First-principles data

At the transition-state theory on HSE06-D3(BJ)//r2SCAN+rVV10 level, the reaction Y-O-H* + Zr(NMe2)4 → Y-O-Zr(NMe2)3* + HNMe2 (next cycle's ligand exchange; following O-H* + YCp3 → O-Y(C5H5)2* + CpH and then O-Y(C5H5)2* + H2O → O-Y(C5H5)(OH)* + CpH and then O-Y(C5H5)(OH)* + H2O → O-Y(OH)2* + CpH; the grafted Y is bonded to three O and one OH of the surface) on (101)-oriented alpha-cristobalite SiO2 with a silanol number of 4.9 OH/nm2 (all single silanols) (calculated in a cell of 1.63 square nanometers) (remark: r2SCAN+rVV10 missed its lab check on barriers; a barrierless path may exist; a lower path may exist; a surface group had already gained or lost an atom, unlike in the equation; the starting fragment isn't quite the equation's) shows a log10 k for the surface reaction of the adsorbed reactant (k in s⁻¹, 100 °C) of 7.7, a log10 k for the surface reaction of the adsorbed reactant (k in s⁻¹, 200 °C) of 8.8, a log10 k for the surface reaction of the adsorbed reactant (k in s⁻¹, 300 °C) of 9.5 and a log10 k for the surface reaction of the adsorbed reactant (k in s⁻¹, 400 °C) of 10.0.